First-principles data

formula & space group & system & method & remark & result \\
\hline
Ag2HgGeS2Se2 & Fmm2 & Cl substituting for Se, 1 in 8 & hybrid DFT (HSE06) & doubtful: it includes the strain energy of another functional's geometry & substitution energy E$_{sub}$ 0.34 eV \\
monoclinic Fe$_6$CoPtNi$_4$ & Cm, #8 & neutral Fe vacancy defect (Vac$_{\mathrm{Fe}}$) (site 6 of 6), 36-atom supercell, referenced to the pure elements & MACE-MPA-0 (machine-learned potential) & - & ΔE$_f$ 1.60 eV \\